Simulation summary

Calculations on a Ta atom (in C8H24N4Ta; bonded to 4 N, and to W of the surface) of the adsorbed product of the step Ta(NMe2)5 → Ta(NMe2)4* + NMe2* on bare W(110) (coverage 0.88 per nm²) with r2SCAN ΔSCF on r2SCAN+rVV10 geometries (remark: not checked against measurements; the product may have lower forms; less sure for a transition metal in a compound) yield a core-level Ta 4f7/2 binding-energy shift (relative to Ta bonded to 5 N in gaseous Ta(NMe2)5, after adding the adsorbate-free surface's work function) of -0.56 eV, an initial-state part of the Ta 4f7/2 shift (relative to Ta bonded to 5 N in gaseous Ta(NMe2)5, after adding the adsorbate-free surface's work function) of 1.93 eV and a final-state (screening) part of the Ta 4f7/2 shift (relative to Ta bonded to 5 N in gaseous Ta(NMe2)5, after adding the adsorbate-free surface's work function) of -2.49 eV.